amorphous InZnO_x (In/Zn = 2/1), metal atom (of those within 4 Å) whose 1s level changes most at an O vacancy (charge +2)
functional: HSE06 ΔSCF on r2SCAN geometries
remark: not checked against measurements; a learned potential made the glass; some sites include a lasting rearrangement of the glass
site-to-site variation (1σ) in the Zn 2p core-level shift across the 11 sites where the atom in question is Zn: 0.36 eV